revTPSS gives Ba₂HgO₃ in R-3m (remark: doubtful: it includes the strain energy of another functional's geometry) a formation energy of -1.92 eV/atom.
DFT (PBEsol) predicts that Cs2Sn2Br5Cl in Pmc21 has a formation energy of -1.37 eV/atom.
hybrid DFT (HSE06) predicts that BiSbOS₂ in Ima2 (remark: doubtful: it includes the strain energy of another functional's geometry) has a formation energy of -0.49 eV/atom.
MACE-MPA-0 (machine-learned potential) predicts that Sc₃Pd₂Pt in P4/mmm has a formation energy of -1.02 eV/atom.
OFR2 gives half-Heusler TiCoAs a formation energy of -0.91 eV/atom.
DFT (r2SCAN) gives VZn₃Ga₃ in R-3m a formation energy of -0.12 eV/atom.
DFT (PBEsol) gives V₄ZnC₂S in P-6m2 a formation energy of -0.65 eV/atom.
DFT (PBEsol) predicts that ZnCuSnSiAs4 in I-4 has a formation energy of -0.05 eV/atom.
DFT (PBEsol) predicts that EuAgBi in P6₃mc has a formation energy of -0.64 eV/atom.
DFT (r2SCAN) gives La2CuGa in Pmm2 a formation energy of -0.37 eV/atom.
hybrid DFT (HSE06) predicts that MgLaPd₂Si in I-4m2 has a formation energy of -0.82 eV/atom.
DFT (r2SCAN) gives Ba₂CuAl₂ in R-3m a formation energy of -0.22 eV/atom.